{"compound": "TiO2 in its anatase form", "system": "(100) thin film, -3% in-plane biaxial strain, Imma symmetry", "method": "r²SCAN+rVV10", "remark": "not checked against measurements; its symmetry isn't settled", "strain energy relative to the unstrained cell [meV per formula unit]": 68.3, "mean in-plane stress (positive for tension) [GPa]": -11.7}